r²SCAN gives WRh3 [Pmmn] a resistivity–mean free path product along the worst axis of 12.4 ×10⁻¹⁶ Ω m².

r²SCAN predicts that Rh2NbLaSb2 [Pmn2_1, No. 31] has an abs(C_Q) for Nb of 13.8 MHz and a highest Nb NQR frequency of 2.22 MHz.

r²SCAN predicts that Pd6CoMg [P4/mmm, No. 123] has a d ln μ/d ln V of the magnetic moment μ of 0.36 and a B of 154 GPa.

r²SCAN predicts that BiHf2P [P6_3/mmc, No. 194] has an abs(C_Q) for Bi of 117 MHz, a highest Bi NQR frequency of 19.5 MHz and an electric field gradient V_zz at P of -0.02 ×10²¹ V/m².